Task: estimate the r²SCAN result for RbPbI2Br [Pmmm, #47] (at p = 1.5 GPa).
Answer: volume 41.6 Å³ per atom